Q: What does RPBE on rescaled r2SCAN geometries give for (111) cleavage through a layer of substitutional Ir on Al sites in aluminum (Al) (Fm-3m, no. 225) (3.63 Ir atoms/nm² (1 per 4 primitive surface cells), charge-neutral supercell, cleaved between atomic layers 2.30 Å apart) (remark: not checked against measurements)?
A: The change in the rigid work of separation per Ir atom (from the pure crystal's) is 0.56 eV, the peak traction (in rigid separation, estimated at r2SCAN's peak opening) is 13.6 GPa and the relative change in the peak traction (from the pure crystal's, estimated at r2SCAN's peak opening) is 26.2 %.